DFT results

ZrTi$_{4}$Mo (P$\bar{3}$m1, no. 164)
functional: r2SCAN
largest atomic moment: 1.07 μB
magnetisation: 0.00 T
size of the spin polarisation at Fermi level: 0.00 %

Mg$_{3}$BiSb$_{5}$ (I2$_{1}$2$_{1}$2$_{1}$, no. 24), temperature: 900, bands: hse06
functional: Boltzmann transport with scattering in proportion to the density of states (r2SCAN's bands fitted to HSE06's, with spin-orbit coupling)
Seebeck coefficient without doping at 900 K, with scattering in proportion to the density of states: -415 μV/K